Calculated properties

| Formula | Symmetry | System | Theory | ω at 50% κ_ph accumulation (100 nm grains) [cm-1] | ω at 90% κ_ph accumulation (100 nm grains) [cm-1] |
|---|---|---|---|---|---|
| W2LuCsO8 | No. 13 | evaluated at temperature T = 600 K | r²SCAN | 62 | 629 |
| Ga2MgTe4 | No. 111 | evaluated at temperature T = 600 K | r²SCAN+rVV10 | 41 | 84 |
| TaLa3O7 | No. 2 | evaluated at temperature T = 300 K | r²SCAN | 67 | 214 |
| Sr2SnS3F2 | Pnma | at 600 K | r²SCAN | 47 | 172 |
| SnCrBiO6 | No. 102 | evaluated at temperature T = 300 K | r²SCAN+U | 92 | 232 |
| BaGeTeO6 | P-31c | at 600 K | r²SCAN | 84 | 302 |
| NiP2S6 | No. 5 | evaluated at temperature T = 300 K | r²SCAN+rVV10 | 68 | 131 |
| GaMnLa2O6 | No. 14 | evaluated at temperature T = 600 K | r²SCAN+U | 64 | 410 |